Computed values

ZrPd2In [P4/mmm], (110) surface, 9.6 Å film by DFT (r2SCAN) => mean density of states in a window of roughly ±0.2 eV centred on E_F 0.622 states/eV per atom
MgPt2Si2 [C2/m], (010) surface plane, film 6.8 angstroms in thickness by hybrid DFT (HSE06) => mean density of states in a window of roughly ±0.2 eV centred on E_F 0.346 states/eV per atom
TiV6Mn2 [C2/m], (100) surface plane, film 17.6 angstroms in thickness by DFT-PBEsol => mean density of states in a window of roughly ±0.2 eV centred on E_F 1.146 states/eV per atom
MnFeGa [I4mm] by DFT-PBEsol => mean density of states in a window of roughly ±0.2 eV centred on E_F 0.688 states/eV per atom, average Fermi velocity 2.406 10⁵ m/s, spin polarization around the Fermi energy 41.66 %, G_H 121.0 GPa, isotropic Young's modulus in the Voigt–Reuss–Hill (VRH) scheme 302.2 GPa, elastic stiffness coefficient c11 429.6 GPa
1T-TaTe2 [P-3m1], sheet, 2 layers by N12 => mean density of states in a window of roughly ±0.2 eV centred on E_F 0.618 states/eV per atom
MnIr4 [I4/m], (001) surface plane, film 3.8 angstroms in thickness by BLYP (remark: not the ground state; doubtful) => mean density of states in a window of roughly ±0.2 eV centred on E_F 1.559 states/eV per atom, spin polarization around the Fermi energy -4.79 %
In3NSb2 [I-4m2], (100) surface plane, film 8.4 angstroms in thickness by DFT (r2SCAN) => mean density of states in a window of roughly ±0.2 eV centred on E_F 0.155 states/eV per atom
PtIn4 [P4/nbm], (101) surface plane, film 6.4 angstroms in thickness by v2-sregTM (remark: doubtful) => mean density of states in a window of roughly ±0.2 eV centred on E_F 0.512 states/eV per atom